β-Ga2O3 in C2/m, #12, As_O, charge 0, spin 1/2, on the O site with 3 Ga at a mean 1.91 Å, about Cs symmetry, nucleus: O with 3 Ga at 1.84 to 1.96 Å, 3.2 Å from the atom with the most spin, mean of 2 alike by HSE06 (remark: this charge is never the stable one) => ¹⁷O A-tensor eigenvalue of smallest magnitude -17.6 MHz, oxygen-17 hyperfine interaction tensor eigenvalue with the middle absolute value -17.7 MHz, largest-magnitude principal value of the ¹⁷O hyperfine tensor -29.9 MHz, core-polarization contribution to the ¹⁷O isotropic hyperfine coupling constant 2.92 MHz
beta-Si3N4, Sn_Si by r²SCAN (remark: this charge state isn't settled) => nearest-neighbour Sn–N distance, charge state +1 1.95 Å, off-center distance of the Sn dopant, charge state +1 0.09 Å
SiH3F on the Si-terminated C49-TiSi2(021) surface (a < c < b) by optB88-vdW//rev-vdW-DF2 (remark: the same calculation in rev-vdW-DF2 missed its lab check) => adsorption energy E_ads (negative = bound) -0.36 eV, ΔEf (vs. HF(g), SiH4(g), H2(g)) -1.52 eV
uncovered (111) face of rhodium, surface Rh atom (bonded to 9 Rh, and to C of the adsorbate; 0.1 Å above the adsorbate-free surface's top heavy atom; one of 2 alike) beside intact adsorbed CH2, coverage 1.01 per nm² by RPBE ΔSCF on r²SCAN+rVV10 geometries (remark: at best metastable, as a reacted form is lower) => binding energy of the Rh 3d5/2 photoemission line (zero at the Fermi level, calibrated using one measured line) 307.06 eV, Rh 3d5/2 chemical shift referenced to the substrate's own Rh 3d5/2 line -0.16 eV
the aqueous cleavage of the In-O bond of [In(OH)3-OSi(OH)3]⁻ (a cluster model of a silicate of In) by OH⁻, 3 further explicit waters, etchant at 1 mol/L, hydrolysis by ωB97M-V/SMD//B3LYP-D4 (remark: this method missed its lab check; continuum solvation is poor at so high a charge; includes the metal's uptake of water; the metal may hold too few waters; forms with a further bridge, which can be much lower, were left out) => ΔG of the reactant complex vs. separated reactants (25 °C) -12.5 kJ/mol, transition-state Gibbs energy with respect to the separated reactants (In–O scission, 25 °C) 21.4 kJ/mol, relative Gibbs energy of the post-reaction complex (25 °C, separated reactants as zero) 11.2 kJ/mol
gas-phase dissociative electron attachment e⁻ + InMe2(OtBu) → InMe(OtBu) + CH3⁻ by B2GP-PLYP-D3(BJ)//ωB97X-D3(BJ) (remark: not checked against measurements) => thermochemical threshold at 0 K 2.59 eV
electron-induced heterolysis Hf(OH)3 → Hf(OH)2⁺ + OH⁻ in the gas phase by r²SCAN-D4//ωB97X-D3(BJ) (remark: not checked against measurements) => thermochemical threshold at 0 K 10.35 eV
gaseous Hf(SH), name: (sulfanyl)hafnium by ωB97M-V without VV10//ωB97X-D3(BJ) => μ_tot 1.90 D
substitutional Ti on the Mo site in freestanding 2H-MoSe2 monolayer by dielectric-dependent range-separated hybrid r²SCAN (remark: such values missed their lab check) => (1+/0) donor level above the valence band 0.25 eV, donor ionization energy (1+/0) 2.18 eV, CTL (+1/0) w.r.t. vacuum -5.73 eV, acceptor ionization energy (0/1-) 1.05 eV, (0/1-) acceptor level below the conduction band 1.39 eV, CTL (0/-1) w.r.t. vacuum -4.94 eV
regular Ge-O bond near the interface of GeO2 on Ge(001), 1.4 Å into the amorphous GeO2 from interface 1, total charge 0, reaction: Ge-O + HF → Ge-F + H-O by RPBE + transition-state theory with a kT/h prefactor (remark: one path at one site in one model; may include a change elsewhere in the stack; the bonds that change differ from those named; more than one step, with one saddle converged; not checked against measurements) => log10 of the reverse-reaction rate per second with zero-point vibrational energy correction, 125 °C 7.8, log10 of the reverse-reaction rate per second with zero-point vibrational energy correction, 400 °C 10.1
surface-bound Al(CH3) on the mixed Al/Ni-terminated (110) plane of NiAl, 0.94 nm² cell by RPBE//rev-vdW-DF2 (remark: not checked against measurements) => average formation energy per adsorbate with respect to solid Al, CH4 gas and H2 gas, 1.1 adsorbates/nm² -0.04 eV, average formation energy per adsorbate with respect to solid Al, CH4 gas and H2 gas, 2.1 adsorbates/nm² -0.06 eV, average formation energy per adsorbate with respect to solid Al, CH4 gas and H2 gas, 3.2 adsorbates/nm² -0.05 eV, average formation energy per adsorbate with respect to solid Al, CH4 gas and H2 gas, 4.3 adsorbates/nm² -0.05 eV, average formation energy per adsorbate with respect to solid Al, CH4 gas and H2 gas, 5.3 adsorbates/nm² -0.02 eV, average formation energy per adsorbate with respect to solid Al, CH4 gas and H2 gas, 6.4 adsorbates/nm² 0.02 eV
a-Ta2O5 (4.7 OH/nm²), reaction O-[C4H12NSi]* + HfCl4 → O-HfCl3* + [C4H12NSi]Cl at a full inhibitor layer of bis(dimethylamino)dimethylsilane (bound by SiMe2(NMe2)2 + H* → SiC4H12N* + C2H7N; 3.1 per nm²), 1.27 nm² cell, gas at 10 Pa by transition-state theory on optB88-vdW//r²SCAN+rVV10 (remark: not checked against measurements; one patch of a glass that a learned potential made; the slab has a lower form; with estimated vibrations) => log10(k/s⁻¹) from the adsorbed state at 250 °C -6.2
atomic Si adsorbed on Si-terminated CoSi2(111) precovered with 16.1 Si per nm², 1.49 nm² cell by r²SCAN+rVV10//rev-vdW-DF2 (remark: the same calculation in rev-vdW-DF2 missed its lab check on clean surfaces) => formation energy with SiH4(g) and H2(g) as reference states 0.20 eV
amorphous InGaZnO_x (In/Ga/Zn molar ratio 3/1/1), O atom (bonded to 3 In and 1 Zn; 3.02 Å from the defect) at an O vacancy holding two H (charge 0; as two H on metals; the missing O was bonded to 2 In and 2 Zn; nearest metals Zn at 1.9 Å, In at 2.2 Å, Zn at 2.5 Å, In at 2.5 Å and Zn at 3.0 Å) by HSE06 on r²SCAN geometries (remark: such values missed their lab check; a learned potential made the glass) => ¹⁷O C_Q -2.42 MHz
CH2NC adsorbed on Al/Co-terminated CoAl(110) by RPBE//rev-vdW-DF2 (remark: the same calculation in rev-vdW-DF2 missed its lab check) => ΔEf (vs. CH4(g), NH3(g), H2(g)) 3.56 eV
amorphous InGaZnO4 quenched at 3 K/ps, O atom (bonded to 1 In, 1 Ga and 2 Zn; to 1 In, 1 Ga and 1 Zn without the defect; 3.96 Å from the defect) at interstitial H (charge -1; as H on metal; nearest metals Zn at 1.7 Å, Zn at 1.9 Å, In at 2.2 Å, Ga at 2.7 Å and Ga at 3.1 Å) by r²SCAN (remark: not checked against measurements; a learned potential made the glass; usually not the lowest form at this charge; includes a lasting rearrangement of the glass; without the cell's charged background, about 0.2 eV higher per unit of positive charge; with the core hole its sign may differ) => initial-state O 1s core-level shift (CLS) from the mean O binding energy in the defect-free film -0.01 eV, O 1s binding energy shift without final-state effects, relative to the same atom in the absence of the defect 0.28 eV
amorphous ternary oxide containing indium and gallium in a mole ratio of 3 to 1, O atom (bonded to 3 In; 2.72 Å from the defect) at an O vacancy holding one H (charge -1; as H on metal; the missing O was bonded to 3 In and 1 Ga; nearest metals In at 2.1 Å, Ga at 2.2 Å, In at 2.5 Å, In at 2.7 Å and In at 3.7 Å) by r²SCAN (remark: not checked against measurements; a learned potential made the glass; it may ionize in a larger cell; metals trap two of the electrons, and in HSE06 such forms are almost never as stable as charge +1; without the cell's charged background, about 0.2 eV higher per unit of positive charge; with the core hole its sign may differ) => initial-state O 1s core-level shift (CLS) from the mean O binding energy in the defect-free film 0.23 eV, O 1s binding energy shift without final-state effects, relative to the same atom in the absence of the defect -0.08 eV
dissociative electron capture by gaseous MnOBr2 to give MnBr2 + O⁻ by ωB97M-V//ωB97X-D3(BJ) (remark: not checked against measurements; unsure, as CCSD(T) disagrees) => thermochemical threshold at 0 K 0.65 eV
Te-doped polar orthorhombic ZrO2 (Pca2₁) with Te on 12.5% of cation sites, stress-free, one quasi-random Zr28Te4O64 cell by HSE06 => mean static dielectric constant at fixed strain 28.8, static dielectric tensor component ε11 at fixed strain, with 1 along the long axis a 30.5, static relative permittivity εr along the b axis at constant strain 29.3, static relative permittivity εr along the polar c-axis at constant strain 26.6
alpha-quartz SiO2 in P3_221, #154, vanadium on the Si site, charge 0, spin 1/2, about C2 symmetry, nucleus: Si with 4 O at 1.61 to 1.62 Å, 3.14 Å from the atom with the most spin, mean of 2 alike by HSE06 (remark: the isotropic part lacks core polarization) => ²⁹Si A-tensor principal component of least magnitude -13.0 MHz, median-magnitude eigenvalue of A(²⁹Si) -13.3 MHz, ²⁹Si HF tensor principal value Aii (largest in magnitude) -17.0 MHz
isolated Pd⁰–Lu⁰ atom pair, lowest electronic state found, classical scattering by the repulsive part of the potential, by centre-of-mass energy by scalar-relativistic PBE0 (remark: not checked against measurements) => momentum transfer cross-section σmt at a collision energy of 100 eV 4.79 Å², momentum transfer cross-section σmt at a collision energy of 300 eV 3.20 Å², momentum transfer cross-section σmt at a collision energy of 1000 eV 1.91 Å², momentum transfer cross-section σmt at a collision energy of 3000 eV 1.08 Å²
W(NtBu)2(NMe2)2 adsorbed on hydroxylated monoclinic HfO2(-111), with 2.3 terminal OH, 2.3 bridging OH and 2.3 H2O per nm², coverage 0.57 per nm², intact by r²SCAN+rVV10 => shortest adsorbate–surface N–Hf distance 3.06 Å, d_min(H···N) for O-H···N hydrogen bonds donated by the surface 1.83 Å, largest adsorption-induced change in W-N bond length 0.044 Å, largest adsorption-induced change in C-N bond length 0.024 Å, largest adsorption-induced change in C-H bond length -0.013 Å
reaction MoHCp2* → MoCp2* + H* on Mo(110) by harmonic transition-state theory on optB88-vdW//rev-vdW-DF2 (remark: the same calculation in rev-vdW-DF2 missed its lab check on barriers) => base-10 logarithm of the forward reaction rate constant in s⁻¹ at 200 °C 12.1, base-10 logarithm of the forward reaction rate constant in s⁻¹ at 300 °C 12.2, base-10 logarithm of the forward reaction rate constant in s⁻¹ at 400 °C 12.4, log10(k_rev/s⁻¹) at 300 °C, per site at unit coverages 11.1
an O vacancy with added S near the interface of amorphous Al2O3 on amorphous In3GaZn2O8, 0.4 Å into the amorphous Al2O3 from interface 1 by TASK (remark: one site in one model; a metastable level in HSE06; the same calculation in HSE06 missed its lab check) => +2/+1 trap level above the valence band edge of amorphous In3GaZn2O8 1.06 eV, +1/0 trap level above the valence band edge of amorphous In3GaZn2O8 0.30 eV